DFT results

| crystal | symmetry | method | result |
|---|---|---|---|
| BiV<sub>3</sub>O<sub>9</sub> | C222<sub>1</sub> | r2SCAN | depth of the self-trapped electron's level 1.58 eV; electron self-trapping energy 0.67 eV; depth of the level of an electron self-trapped on V 1.58 eV |
| Sc<sub>2</sub>Cr<sub>2</sub>GeO<sub>11</sub> | R-3 | r2SCAN+rVV10 | volume 15.4 Å³ per atom |
| CuTaW3Se2S6 | P63mc | r2SCAN+rVV10 | shear modulus 39 GPa; Young's modulus 101 GPa |
| CuTa2O6 | Immm | r2SCAN+U | largest atomic moment 0.70 μB; magnetisation 0.00 T; lead of parallel spins over the best other order -5 meV per magnetic atom |